Computed values

| Compound | Symmetry | Case | Method | Result |
|---|---|---|---|---|
| 1T-SnSe2 | P-3m1 | -1.5% uniaxial strain along [1-100] | revPBE+D3(BJ) | lowest optical phonon at the zone centre (negative if imaginary) 133.3 cm⁻¹ |
| NiAgCu₂ | P2, No. 3 | - | SevenNet-0 (machine-learned potential) | lowest optical phonon at the zone centre (negative if imaginary) 49.29 cm⁻¹ |
| MgBeO2 | P3m1 | +0.5% uniaxial strain along [1-100] | PBEsol | lowest optical phonon at the zone centre (negative if imaginary) 218.5 cm⁻¹; mean electronic relative permittivity 3.128; long-wavelength refractive index (mean over directions) 1.768 |
| ZrHf3Si4 | Pm | - | PET-OMAD-S (machine-learned potential) | lowest optical phonon at the zone centre (negative if imaginary) 110.9 cm⁻¹ |
| SnBi₂Te₄ | - | sheet | LDA | lowest optical phonon at the zone centre (negative if imaginary) 28.93 cm⁻¹ |
| PtNi₅ | C2/m, No. 12 | - | MACE-MPA-0 (machine-learned potential) | lowest optical phonon at the zone centre (negative if imaginary) 111.8 cm⁻¹ |
| HfTiMo₂S₈ | C2/m, No. 12 | - | PET-MAD-S 1.6 (machine-learned potential) | lowest optical phonon at the zone centre (negative if imaginary) -119.4 cm⁻¹ |
| TaNbP₂ | Imm2, No. 44 | +3% biaxial strain in the (100) plane, other dimensions held | PET-OMat-S+D3(BJ) (machine-learned potential) | lowest optical phonon at the zone centre (negative if imaginary) 153.2 cm⁻¹ |
| hexagonal potassium antimonide | - | +2% biaxial strain in the (0001) plane | SevenNet-l3i5 (machine-learned potential) | lowest optical phonon at the zone centre (negative if imaginary) 29.82 cm⁻¹ |
| L11 NiCu | - | at 1.5 GPa | PBE | lowest optical phonon at the zone centre (negative if imaginary) 125.3 cm⁻¹ |
| cubic lanthanum aluminate | - | +1.5% biaxial strain in the (001) plane | MACE-MPA-0+D3(BJ) (machine-learned potential) | lowest optical phonon at the zone centre (negative if imaginary) 121.2 cm⁻¹ |
| NiPd₃ | Pm-3m, No. 221 | - | SevenNet-0 (machine-learned potential) | lowest optical phonon at the zone centre (negative if imaginary) 123.0 cm⁻¹ |
| cobalt(II) selenide (CoSe) | P6₃/mmc, No. 194 | - | PBEsol | lowest optical phonon at the zone centre (negative if imaginary) 99.88 cm⁻¹ |
| chromium niobate (CrNbO₄) | Pmn2₁, No. 31 | - | PET-OMat-S (machine-learned potential) | lowest optical phonon at the zone centre (negative if imaginary) 47.71 cm⁻¹ |
| trigonal tellurium | - | - | PBEsol | lowest optical phonon at the zone centre (negative if imaginary) 82.27 cm⁻¹ |
| LuGa₃ | Pm-3m, No. 221 | +4.5% uniaxial strain along [111], other dimensions held | PET-OMat-S (machine-learned potential) | lowest optical phonon at the zone centre (negative if imaginary) 64.54 cm⁻¹ |